* near-interface hydrogen interstitial in a-HfO₂/ML-WS₂, d = 5.6 Å from interface 2 into a-HfO₂, bonding: 1 O (q = +1), 3 Hf (q = -1): HSE06+D3(BJ) (remark: one site in one model; one charge is only metastable; its depth differs with its charge; this method missed its lab check) trap level Et(+1/-1) measured from EV of the WS₂ monolayer 2.62 eV, ε(+1/-1) below the CBM of monolayer WS₂ -0.55 eV, Fermi level above the amorphous HfO₂ VBM at which charge states +1 and -1 have equal formation energy 3.92 eV, E_CBM(a-HfO₂) − ε(+1/-1) 1.63 eV